Simulation summary

orthorhombic ZnCaSrO3 (Cmcm) was studied in r2SCAN meta-GGA, where its ρ equals 4.36 g cm⁻³ and its E_coh equals 4.81 eV/atom. Within vdW-DF-cx, monoclinic AuAgBr2Cl2 (C2/c) is found to have a ρ of 5.80 g cm⁻³ and an E_compound − E_competing phases of -2 meV/atom. Within DFT (PBEsol), orthorhombic Th2PoO6 (Imm2) is found to have a ρ of 10.08 g cm⁻³. Within r2SCAN meta-GGA, MgAl2S4 (Fd-3m) is found to have a ρ of 2.60 g cm⁻³, an E_compound − E_competing phases of 19 meV/atom and an E_coh of 4.34 eV/atom. Within r2SCAN meta-GGA, orthorhombic NbAsSe (Immm) is found to have a ρ of 7.17 g cm⁻³, an E_compound − E_competing phases of 99 meV/atom, an E_coh of 4.65 eV/atom and an electronic DOS g(E_F) of 0.51 per eV per atom. Within optB86b-vdW, monoclinic SnGa2Cl8 (C2/m) is found to have a ρ of 2.87 g cm⁻³ and an E_compound − E_competing phases of 20 meV/atom. Within r2SCAN meta-GGA, tetragonal TaZr2CN2 (I4/mmm) is found to have a ρ of 9.48 g cm⁻³, an E_coh of 7.57 eV/atom and an electronic DOS g(E_F) of 0.28 per eV per atom. Within r2SCAN meta-GGA, tetragonal BeWB (I41md) is found to have a ρ of 12.20 g cm⁻³, an E_coh of 6.24 eV/atom and an electronic DOS g(E_F) of 0.314 per eV per atom. Within DFT (PBEsol), cubic Ac3Ra (Pm-3m) is found to have a ρ of 8.34 g cm⁻³ and an electronic DOS g(E_F) of 1.92 per eV per atom. tetragonal AuZr2 (I4/mmm) was studied in r2SCAN meta-GGA, where its ρ equals 9.93 g cm⁻³, its E_compound − E_competing phases equals -2 meV/atom, its E_coh equals 5.39 eV/atom and its electronic DOS g(E_F) equals 0.42 per eV per atom. trigonal MgAgLiS2 (P3m1) was studied in r2SCAN meta-GGA, where its ρ equals 3.85 g cm⁻³, its E_compound − E_competing phases equals 73 meV/atom and its E_coh equals 3.51 eV/atom. Within r2SCAN+rVV10, CsBaP7 (P21/m) is found to have a ρ of 3.01 g cm⁻³, an E_compound − E_competing phases of 44 meV/atom and an E_coh of 3.65 eV/atom. Within r2SCAN+rVV10, CsAuF3 (I4/mmm) is found to have a ρ of 6.54 g cm⁻³, an E_compound − E_competing phases of 50 meV/atom and an E_coh of 3.38 eV/atom. elpasolite cesium sodium indium chloride was studied in r2SCAN+rVV10, where its ρ equals 3.57 g cm⁻³, its E_compound − E_competing phases equals -21 meV/atom and its E_coh equals 3.37 eV/atom. orthorhombic MoTa2BC2 (Cmcm) was studied in DFT (PBEsol), where its ρ equals 12.72 g cm⁻³ and its electronic DOS g(E_F) equals 0.30 per eV per atom. Within r2SCAN meta-GGA, YPaAl2C3 (P21/m) is found to have a ρ of 6.73 g cm⁻³, an E_compound − E_competing phases of 32 meV/atom, an E_coh of 6.25 eV/atom and an electronic DOS g(E_F) of 0.04 per eV per atom.